Compound & Symmetry & System & lab value & Method & Remark & Result \\
\hline
cubic AuCdY2 & Fm-3m, #225 & - & - & BLYP & without LO-TO splitting & maximum zone-center phonon frequency (no LO-TO splitting) 135 cm-1 \\
AgCN & R3m & +0.5% biaxial strain in the (11-20) plane & - & r2SCAN+D3(BJ) & doubtful: it relaxed to a cell whose proportions differ from the given one's by over 8% & me* 0.59 m₀ \\
tetragonal AsLa2O8P & I-4, #82 & +1% [100] uniaxial strain & - & HSE06 & - & theoretical band gap Eg 6.45 eV \\
tetragonal AlO2SY & P4mm, #99 & -3.6% biaxial (001) strain at constant perpendicular cell length & - & PBE0 & - & photon energy at which the absorption coefficient reaches 10 μm⁻¹ 6.274 eV; R(589 nm) 11.70 %; n at 589 nm 2.040; k (589 nm) 0.000; n at 193 nm 2.822; k (193 nm) 0.311 \\
tetragonal BCFeHf & P4/nmm, #129 & biaxial ε∥ = +1.5%, (001) plane & - & PET-OMat-S (machine-learned potential) & not the ground state & E_strained − E_unstrained 6.996 meV per atom; direction-averaged in-plane stress σip (positive for tension) 6.798 GPa \\
monoclinic C2H10BN & P21/c, #14 & at 1.5 GPa & - & PBEsol+D3(BJ) & - & theoretical smallest direct gap 6.470 eV \\
rhombohedral Ag4Sn & R-3m, #166 & - & - & PET-OMat-S (machine-learned potential) & without LO-TO splitting & maximum zone-center phonon frequency (no LO-TO splitting) 153 cm-1 \\
Li2CeN2 & P-3m1 & - & - & TM & - & formation energy -1.04 eV per atom \\
orthorhombic LaOS & Cmce, #64 & sheared by +1.2% between the [100] and [001] axes & - & PBEsol & - & E_strained − E_unstrained 0.281 meV per atom; shearing stress (τ) 0.402 GPa \\
tetragonal As2NiSrV & I-4m2, #119 & - & - & MACE-MPA-0 (machine-learned potential) & - & bulk modulus 60 GPa \\
cubic AlFe2Mn & F-43m, #216 & - & - & LDA & not the ground state; doubtful: the run may have ended in a false, metastable or unconverged electronic or spin state & near-Fermi-level density of states (DOS, window half-width ≈ 0.2 eV) 0.734 states/eV per atom; largest local spin magnetic moment μ_spin 1.958 μB \\
monoclinic Hf3N4Zr2 & C2/m, #12 & at 5 GPa & - & r2SCAN & - & cell volume per atom 12.8 Å3/atom \\
hexagonal B2Mn & P6/mmm, #191 & +2.4% [0001] uniaxial strain & unstrained B2Mn (AlB2 type, P6/mmm): saturation moment per atom = 0.0633 μB & r2SCAN & - & magnetic moment 0.00 Bohr magnetons per atom \\
tetragonal AuFePt6 & I4/mmm, #139 & in the FePt6Cu lattice & - & r2SCAN & - & magnetic moment 0.00 Bohr magnetons per atom \\
tetragonal Cu4EuP3 & P4/mmm, #123 & - & - & r2SCAN & - & bulk modulus 111 GPa \\
monoclinic HfSe3TeV & Pm, #6 & collinear AFM, moments changing sign from one (001) plane to the next & - & HSEsol & - & theoretical band gap Eg 0.00 eV \\